Calculated properties

formula & case & functional & net spin on the atom (in its Voronoi cell) [electrons] \\
\hline
C-type yttrium(III) oxide & nearest-neighbor Al$_\text{Y}$–Al$_\text{Y}$ pair, charge -1, spin 1/2, on the Y site with 6 O at a mean 2.28 Å and the Y site with 6 O at a mean 2.28 Å, about C1 symmetry, nucleus: Y with 6 O at 2.24 to 2.39 Å, 3.83 Å from the atom with the most spin & PBEsol on HSE06 geometries & 0.109 \\